formula; symmetry; theory; remark; energy of formation [eV/atom]
orthorhombic Ga2InSb3; Imm2, orthorhombic; PET-MAD-S 1.6+D3(BJ) (machine-learned potential); -; -0.20
orthorhombic Ga2NAs; Pmn21, orthorhombic; r²SCAN; doubtful: it includes the strain energy of another functional's geometry; -0.24